Calculated properties

HSE06 run on a-HfO₂ on a-In₃GaZn₂O₈, Hf atom (bonded to 6 O at 1.99 to 2.25 Å; 2.4 Å from the defect's centre; 0.5 Å into the amorphous HfO2 from the interface) at an O vacancy (charge 0; 1.6 Å into the amorphous In3GaZn2O8 from the interface) in a stack (remark: one small model of the interface) finished: IAO partial charge on Hf in the ground state = 1.51 e
HSE06 run on amorphous HfO2 on amorphous SiO2, Hf atom (bonded to 1 H at 1.93 Å and 6 O at 1.96 to 2.42 Å; bonded to the added H; 1.4 Å into the amorphous HfO2 from the interface) at interstitial H (charge -1; 3.0 Å into the amorphous HfO2 from the interface) in a stack (remark: one small model of the interface) finished: IAO partial charge on Hf in the ground state = 1.49 e